The oxygen–zirconium complex (Oᵢ–Zr_Hf) in monoclinic hafnium(IV) oxide (charge +1, spin 1/2, about C1 symmetry, nucleus: Zr with 8 O at 2.10 to 2.29 Å, part of the defect, 2.18 Å from the atom with the most spin) was studied in PBEsol on HSE06 geometries (remark: this charge is never the stable one; the isotropic part is numerically unsure by about 3 MHz; the isotropic part lacks core polarization), where its isotropic ⁹¹Zr HFCC equals 7.31 MHz.